Compound  Symmetry  Case  Theory  Calculated band gap [eV]  expt.
cubic MgO$_{6}$Sr$_{2}$W  -  at a pressure of 2 GPa  HSE06@PBE  4.7  MgO6Sr2W (phase not stated) at ambient pressure: optical gap 3.6 eV (absorption onset, approximate)
Hf$_{2}$KO$_{6}$Y  Amm2  -  WC  3.9  -
C$_{2}$NbSi  P3m1  -  MS2  0.0  -
FeHO$_{2}$  P$\bar{1}$  at a pressure of 2 GPa  r2SCANh  2.5  -